DFT results

## the reaction SiH3Cl* → SiH2Cl* + H* on Si-terminated TaSi2(10-12) precovered with 7.9 CH3O per nm², 1.53 nm² cell
harmonic transition-state theory on rev-vdW-DF2 results
remark: this method missed its lab check on clean surfaces' barriers; the surface itself rearranges; an adsorbed state may be short-lived; it may split as it lands; the layer has a lower arrangement that the search missed; the saddle has no imaginary mode on a rigid slab; the search may have missed a lower arrangement of the layer; may include a further rebuilding of the surface; the saddle is mainly another motion than the bond's breaking
log10(kf/s⁻¹) at 200 °C: 9.5
log10(kf/s⁻¹) at 300 °C: 10.0
log10(kf/s⁻¹) at 400 °C: 10.4

## CuAu-I ordered In0.5Ga0.5As, point defect Cr_{Ga}, chemically ordered alloy, most stable configuration at every charge state
HSE06 results
remark: not checked against measurements
acceptor ionization energy (0/-): 0.37 eV
d(ET − EV)/dp, 0/-1 level: 15 meV/GPa
∂(E_CBM − ε(0/-1))/∂P: 88 meV/GPa

## hydroxyl-covered (0001) face of alpha-Al2O3 bearing 15.3 bridged OH groups per square nanometre, Al atom (bonded to 3 H and N, and to O of the surface) of intact adsorbed AlH3(NEtMe2), 0.73 nm⁻² coverage
PBEsol ΔSCF on r2SCAN+rVV10 geometries results
remark: its lab check passed, but had no case like this
Al 2p3/2 CLS relative to the substrate component: -0.02 eV

## W(CH3)6* → W(CH2)(CH3)5* + H* on I-precovered, Si-terminated tetragonal WSi2(112) (4.8 I/nm²), periodic surface cell of 1.24 square nanometres
rev-vdW-DF2 results
remark: this method missed its lab check on clean surfaces' barriers; the surface itself rearranges; the layer rearranges into a higher form than its reference, and a lower one may exist; a lower path, on which other bonds change too, may exist; only an estimate, as no saddle converged
energy barrier for the surface reaction from the adsorbed initial state: 2.56 eV
transition-state energy relative to the gas-phase reactant: 2.19 eV